Q: What does ωB97M-V//ωB97X-D3(BJ) give for the unimolecular decomposition SnCl(NH2)3⁻ → Cl + Sn(NH2)3⁻ in vacuum (remark: not checked against measurements)?
A: The dissociation energy at 0 K is 2.75 eV.

Q: What does ωB97M-V//ωB97X-D3(BJ) give for gas-phase elimination of an atomic chlorine anion from ReCl4⁻ to leave ReCl3 (remark: not checked against measurements)?
A: The dissociation energy at 0 K is 3.27 eV.

Task: estimate the ωB97M-V//ωB97X-D3(BJ) result for the gas-phase dissociation ZrCl3(NEtMe)⁺ → ZrCl3⁺ + NEtMe (remark: not checked against measurements).
Answer: dissociation energy at 0 K 3.27 eV

Task: estimate the ωB97M-V//ωB97X-D3(BJ) result for the gas-phase dissociation GeHEt2⁺ → GeEt2 + H⁺ (remark: not checked against measurements).
Answer: dissociation energy at 0 K 9.20 eV